DFT results

Crystal; Space group; Case; Theory; Remark; Result
dicobalt hexacarbonyl tert-butylacetylene adsorbed on bare Ge(100), with buckled dimers (p(2×2)); -; molecular adsorption, coverage 0.78 nm⁻²; r2SCAN+rVV10; partly dissociated, with a bond stretched by over 18%; "surface preparation energy (distortion to the adsorption geometry) 0.61 eV; adsorbate strain energy (distortion/interaction analysis) 2.76 eV; adsorbate-slab interaction energy, excluding deformation energies -5.04 eV; adsorption energy contribution from nonlocal vdW correlation -0.83 eV"
gaseous BMe(OiPr); -; name: isopropoxo(methyl)boron; binary-encounter-Bethe (BEB) theory on Hartree-Fock orbitals with an ωB97M-V threshold; not checked against measurements; "electron-impact ionisation rate coefficient for Maxwellian electrons at kT = 2 eV 5.4e-16 m³/s; electron-impact ionisation rate coefficient for Maxwellian electrons at kT = 3 eV 3.1e-15 m³/s; electron-impact ionisation rate coefficient for Maxwellian electrons at kT = 5 eV 1.7e-14 m³/s; electron-impact ionisation rate coefficient for Maxwellian electrons at kT = 10 eV 9.1e-14 m³/s"
zinc-blende Ge₀.₅Si₀.₅; F4̄3m, No. 216; germanium-site tungsten (WGe), under the most favourable growth conditions for the dopant, Δμ_W = -0.93 eV and Δμ_Ge = 0 eV relative to the elemental phases; r2SCAN with HSE06 band edges; not checked against measurements; "charge-state 0 formation energy (EF at the VB maximum) 4.34 eV; charge-state -1 formation energy (EF at the VB maximum) 5.12 eV; charge-state -2 formation energy (EF at the VB maximum) 6.19 eV; formation energy with the Fermi level at midgap 4.34 eV"
Ru(0001) (clean surface); -; "reaction HfCpCl3 → Hf(C5H5)Cl2* + Cl* (HfCpCl3 = trichloro(cyclopentadienyl)hafnium) at a full inhibitor layer of acetylacetone (enol) (bound by Hacac → C5H7O2* + ½ H2; 2.5 per nm²), supercell area of 1.57 nm²"; rev-vdW-DF2//r2SCAN+rVV10; "not checked against measurements; the inhibitors move aside, over an unknown barrier"; reaction energy before product desorption, relative to the separated reactants -0.12 eV
gaseous WO2Cl; -; name: chlorodioxotungsten; ωB97X-D3(BJ); -; "Hirshfeld atomic charge of W 0.77 e; partial charge per O atom (Hirshfeld) -0.32 e; Hirshfeld atomic charge of Cl -0.12 e; Hirshfeld spin population on the W atom 0.98; spin population (Hirshfeld) of each oxygen atom 0.00; Hirshfeld spin population on the Cl atom 0.01"
Al_5 cluster adsorbed on W(110); -; most stable three-dimensional or standing geometry; r2SCAN+rVV10; -; "shortest intracluster Al–Al distance 2.55 Å; nearest-neighbour distance to surface W 2.52 Å; Hirshfeld-partitioned net spin moment on the supported cluster 0.0 Bohr magnetons; adhesion energy from a single-point free-cluster reference at the supported geometry (positive if bound) 13.10 eV"
ordered Zr₀.₅Ti₀.₅Te₂; P2/m, No. 10; structure optimized with r2SCAN, axes chosen so that a > c > b; LAK; without dispersion, so weakly bound layers or chains may lie too far apart; constant-mean-free-path ρλ (harmonic mean over the three principal axes) 59.5 ×10⁻¹⁶ Ω m²
SiH3(NMe2) adsorbed on fluorinated monoclinic HfO2(001), with 7.6 bridging F per nm²; -; coverage 0.95 per nm², reacted: split into SiC2H8N (on Hf and O) and H (on Hf), 1 Si-H bond opened; HSE06-D3//r2SCAN+rVV10; "not checked against measurements; one of several forms of this termination; the surface is metastable, as it has a lower form; other products may be lower"; reaction energy for chemisorption from the gas, with reaction at the surface (negative = exothermic) -1.39 eV
fcc Rh(111)/C/fcc Rh(111) junction with 3.6 C atoms per nm²; -; stacking from bottom to top, close-packed rows parallel, leads aligned; r2SCAN meta-GGA; "this method missed its lab check; an idealized interface; it has moments that may be an artifact"; minimum work of separation 4.09 J m-2
aqueous cleavage of the Si-Si bond of SiH2-SiH2 in the ring SiH2(SiH2)5 (a cluster model of amorphous silicon) by water; -; competing direct path, no adduct formed, not the lowest path found, 3 extra explicit waters, pure water; LC-ωPBE-D3(BJ)/SMD//B3LYP-D4; "this method missed its lab check; rough, as a constrained structure stands in for a saddle"; activation free energy at 25 °C (largest rise from the reactants or any earlier minimum) 147.2 kJ/mol
amorphous porous organosilicate (SiCOH) with a 2:3 molar ratio of methyl groups to silicon (Si₂₇C₁₈O₄₅H₅₄ structural model); -; reaction Si-O + H2 → Si-H + H-O of one molecule with one Si-O bond, scission of a representative 1.62 Å bond, with 3 O and 1 C around the attacked silicon and 2 Si subtending 139° at the leaving oxygen; r2SCAN+rVV10; "barely checked against measurements; the glass is a bond-switching model; probably about 0.2 eV too low, to judge by coupled cluster on molecules"; "transition state energy ETS (referenced to the free gas and pristine glass) 2.76 eV; activation energy Ea from the lowest-energy pre-reaction state at the bond 2.84 eV"
SiHCl2 adsorbed on Si-terminated TiSi(210) (axes b < c < a); -; -; optB88-vdW//rev-vdW-DF2; the same calculation in rev-vdW-DF2 missed its lab check; formation energy E_f with respect to gaseous HCl, SiH₄ and H₂ -3.07 eV
amorphous InGaZnO4 of low density (5.53 g/cm³); -; "O atom (neighbours Ga at 1.88 Å (which has 4 O), Zn at 2.02 Å (4 O), Zn at 2.18 Å (6 O), In at 2.23 Å (5 O); 3.04 Å from the defect) at an O vacancy (charge +1; the missing O was bonded to 2 In and 1 Ga; nearest metals In at 2.0 Å, Ga at 2.0 Å, In at 2.7 Å, Ga at 2.9 Å and Zn at 3.3 Å)"; r2SCAN meta-GGA; "a learned potential made the glass; this form is never the stable one in HSE06"; "s-projected atomic spin population (PAW sphere) 0.004 electrons; p-electron spin moment of the atom within its PAW sphere 0.085 electrons"
Sb_4 cluster adsorbed on Cu(111); -; best structure from the search, no reaction with the substrate; r2SCAN+rVV10; this method missed its lab check; "−E_form per atom of the adsorbed cluster, relative to isolated adatoms (positive = stable) 0.28 eV; energy required to detach a single atom from the cluster onto the bare surface as an isolated adatom 0.38 eV; average energy per atom needed to remove all atoms of the cluster from the surface to vacuum as free atoms 3.59 eV; fragmentation energy, N → 2 + 2 atoms, both fragments adsorbed 0.53 eV"
TiN/Al₀.₆₇Sc₀.₃₃N/TiN stack in short circuit ((0001)-oriented wurtzite film, N-terminated (111) electrodes); -; abrupt single-domain model, film of 8 cation layers, zigzag-chain ordering of the minority cation, NaCl-type TiN coherently strained to the film, at the interface where P points from the electrode into the film; r2SCAN+rVV10; "not checked against measurements; the electrode is strained by up to 5.6%"; "interfacial separation (outermost film cations to first electrode plane) 2.19 Å; corrugation of the electrode plane nearest the film 0.22 Å; electrode Bader charge (half nearest the interface) -1.95 e/nm²; ⟨q_Bader⟩ of the film's outermost N atoms -1.59 e; maximum vertical offset Δz of the film's N from its outermost cations (positive toward the electrode) 0.74 Å"
the reaction Mo(CH3)F5* → MoF5* + CH3* on Mo(110); -; -; harmonic transition-state theory on RPBE//rev-vdW-DF2; "no saddle, as the path falls straight to the products; a reactant or product has no intact minimum; further bonds break past the saddle"; log10(k_rev/s⁻¹) at 300 °C, per site at unit coverages -3.4
surface decomposition of Al(CH₃)Br* to Al(CH₃)* + Br* on the Al termination of Al₃Ta(110); -; -; harmonic transition-state theory on rev-vdW-DF2; "this method missed its lab check on barriers; the saddle has no imaginary mode on a rigid slab"; "log10 of the forward rate constant in s⁻¹ at 200 °C 8.7; log10 of the forward rate constant in s⁻¹ at 300 °C 9.4; log10 of the forward rate constant in s⁻¹ at 400 °C 9.9; log10(k_rev/s⁻¹) at 300 °C, per site at unit coverages 12.3"
amorphous oxide with a metal composition of In:Ga:Zn = 3:1:2; -; "O atom (bonded to 3 In and 1 Zn; 3.09 Å from the defect) at interstitial H (charge -1; as H on metal; nearest metals Ga at 1.6 Å, In at 2.2 Å, Zn at 3.2 Å, Zn at 3.3 Å and Zn at 3.3 Å)"; HSE06 on r2SCAN geometries; "such values missed their lab check; a learned potential made the glass; usually not the lowest form at this charge; the sign means little, as η is near 1"; ¹⁷O C_Q 1.61 MHz
hydroxylated hexagonal La2O3(0001), with 10.0 OH per nm²; -; "O atom (in ClMoO2; bonded to Mo) of the adsorbed product of the step O-H* + MoO2Cl2 → O-MoO2Cl* + HCl, coverage 0.83 per nm²"; r2SCAN ΔSCF on r2SCAN+rVV10 geometries; "not checked against measurements; one of several forms of this termination; the surface is metastable, as it has a lower form; the product may have lower forms"; O 1s initial-state shift vs. Mo-bound O in MoO₂Cl₂(g) -2.46 eV
an isolated pair of neutral C and Ba atoms; -; lowest electronic state found, relative to the separate atoms; scalar-relativistic CCSD(T); not checked against measurements; "interatomic potential at 1 Å 64.28 eV; interatomic potential at 1.1 Å 39.71 eV; interatomic potential at 1.2 Å 24.05 eV; interatomic potential at 1.3 Å 14.25 eV; interatomic potential at 1.4 Å 8.142 eV; interatomic potential at 1.5 Å 4.297 eV"
pair of neutral Y and Bi atoms in vacuum; -; lowest state found, head-on (180° c.m. scattering), c.m. energies; scalar-relativistic CCSD(T); "not checked against measurements; lacks spin-orbit coupling, which matters here; less sure, as one determinant describes the pair poorly"; "turning-point distance for a collision energy of 10 eV 1.876 Å; turning-point distance for a collision energy of 30 eV 1.604 Å"
the reaction CH2NCH2* → CH2NCH* + H* on Mo/Si-terminated tetragonal MoSi2(110); -; -; RPBE//rev-vdW-DF2; not checked against measurements; reaction energy with each species adsorbed separately 0.19 eV
α-Ga2O3; R-3c; B on Ga's site, neutral, B relaxed off the site, 1e20 defects/cm³; PBEsol (partly with r2SCAN force constants) + T-matrix and Boltzmann transport; "the same calculation in r2SCAN missed its lab check; the change in the bonds probably reaches beyond the atoms calculated"; "defect contribution to the mean phonon scattering rate at 1.5 THz 2.9 ns⁻¹; defect contribution to the mean phonon scattering rate at 2 THz 11 ns⁻¹; defect contribution to the mean phonon scattering rate at 3 THz 110 ns⁻¹; defect contribution to the mean phonon scattering rate at 4 THz 100 ns⁻¹; defect contribution to the mean phonon scattering rate at 6 THz 110 ns⁻¹; defect contribution to the mean phonon scattering rate at 8 THz 140 ns⁻¹"
Si; -; platinum–boron defect pair (PtSi–BSi), charge 0, spin 1/2, about C3v symmetry, nucleus: B with 3 Si at 2.06 to 2.07 Å and 1 Pt at 2.16 Å, part of the defect and with the most spin; r2SCAN on HSE06 geometries; in a test radical the isotropic part was over 25% off the all-electron value; "isotropic component of the boron-11 hyperfine interaction 36.5 MHz; b(¹¹B) (A∥ = a + 2b) 15.7 MHz"
AlCl₃ on AlN(101̄0) (F on every top Al, H on every top N, one each); -; molecular adsorption, coverage 1.08 nm⁻²; HSE06-D3//r2SCAN+rVV10; "not checked against measurements; counts from the monomer, though the vapour can be largely dimers"; adsorbate binding energy Eb (more negative = stronger binding) -1.47 eV
Al₃Ru₂; I4/mmm, No. 139; fluorine hopping between interstitial positions, in the (001) plane, along the fastest axis; r2SCAN + harmonic transition-state theory; "not checked against measurements; the barrier differs much at the rougher settings that chose the path; most of the impurity would be trapped at vacancies, so a measured diffusivity would be lower"; "common logarithm of the diffusion constant in m² s⁻¹ at 100 °C -15.4; common logarithm of the diffusion constant in m² s⁻¹ at 400 °C -11.8; common logarithm of the diffusion constant in m² s⁻¹ at 800 °C -10.2; Arrhenius activation energy Ea of diffusion at 400 °C 0.59 eV; common logarithm of the diffusion frequency factor D₀ in m²/s at 400 °C -7.4"
clean C54-TiSi₂(001) surface; -; "reaction Ru(tmm)(CO)3 → Ru(tmm)(CO)2* + CO* (Ru(tmm)(CO)3 = tricarbonyl(trimethylenemethane)ruthenium) at a full inhibitor layer of butanethiol (bound by BuSH → C4H9S* + H*; 5.1 per nm²), surface cell area 1.57 nm², p = 10 Pa"; transition-state theory on optB88-vdW//r2SCAN+rVV10; "not checked against measurements; a surface atom is drawn up, over an unknown barrier; from a constrained structure, not a true saddle; other bonds change too; the final products' energy is unknown; the slab has a lower form; with estimated vibrations"; "log10 of net reaction events per site per second at 150 °C, disregarding competing reactions -40.6; log10 of net reaction events per site per second at 250 °C, disregarding competing reactions -33.3; log10 of net reaction events per site per second at 350 °C, disregarding competing reactions -28.3"
amorphous Si3N4 with 4.3 NH2 and 4.3 NH per nm²; -; "reaction N-H* + MoO2Cl2 → N-MoO2Cl* + HCl at a full inhibitor layer of benzoic acid (bound by PhCOOH + NH2* → C7H5O2* + NH3; 4.3 per nm²), 1.16 nm² cell"; r2SCAN+rVV10; "not checked against measurements; its edge-sharing tetrahedra may be unusually reactive; one patch of a glass that a learned potential made; the slab has a lower form"; reaction energy from the separated reactants to the separated products 1.57 eV
a free-standing (011) film of 8 cation layers cut from polar orthorhombic (Pca21) ZrO2; -; polar axis c, with 2 H2O taken up on each face per 38 Å² cell; one-shot HSE06 on r2SCAN+rVV10 orbitals and geometries; "not checked against measurements; it may have no barrier to the lower form; sensitive to the arrangement of H; only metastable; the k-mesh can miss a band edge"; "electron affinity E_vac − EC (bulk EC, surface with positive bound polarization charge) 0.01 eV; bulk-referenced electron affinity (negative polarization face) 2.06 eV"
TiC; Fm-3m; cleavage on the (311) plane; r2SCAN meta-GGA; "this method missed its lab check; may depend on the slab's thickness; r2SCAN probably overstates the clean faces' magnetism; leaves out plastic flow and lattice trapping"; mode I Griffith fracture toughness 1.63 MPa m^0.5
gas-phase ion-pair formation e⁻ + HfBr(NMe2)2 → HfBr(NMe2)⁺ + NMe2⁻ + e⁻; -; -; ωB97M-V//ωB97X-D3(BJ); not checked against measurements; thermodynamic energy threshold E_thr at 0 K 9.98 eV
gaseous As(OH); -; name: hydroxoarsenic; ωB97M-V//ωB97X-D3(BJ); not checked against measurements; "ionisation energy (vertical) 8.49 eV; adiabatic ionisation energy 8.32 eV; EA_v 0.69 eV; adiabatic electron affinity (EA_a) 0.80 eV; anion vertical electron detachment energy (VEDE) 0.89 eV"